compound	case	theory	remark	result
InGaZnO<sub>4</sub> in a low-density amorphous state at 5.53 g/cm³	O atom (bonded to 1 In, 1 Ga and 2 Zn; 3.01 Å from the defect) at interstitial H (charge -1; as H on metal; nearest metals Zn at 1.7 Å, Zn at 1.9 Å, Zn at 2.1 Å, Ga at 2.7 Å and Zn at 2.7 Å)	HSE06 on r2SCAN geometries	such values missed their lab check; a learned potential made the glass; usually not the lowest form at this charge	quadrupole coupling C_Q of ¹⁷O 3.55 MHz
gas-phase protolysis Ru(EtCp)(dmpd) + HCOOH → Ru(EtCp)(HCOO) + Hdmpd	Hdmpd: 2,4-dimethyl-1,3-pentadiene, dmpd: 2,4-dimethylpentadienyl	transition-state theory with Eckart tunneling on PW6B95-D3(BJ)//ωB97X-D3(BJ)	the same calculation in ωB97M-V missed its lab check on rates; part of the path wasn't followed, so the barrier may be higher	log10 of the rate constant in cm³ molecule⁻¹ s⁻¹ (100 °C, high-pressure limit) -25.3; log10 of the rate constant in cm³ molecule⁻¹ s⁻¹ (200 °C, high-pressure limit) -23.2; log10 of the rate constant in cm³ molecule⁻¹ s⁻¹ (300 °C, high-pressure limit) -21.7; log10 of the rate constant in cm³ molecule⁻¹ s⁻¹ (400 °C, high-pressure limit) -20.7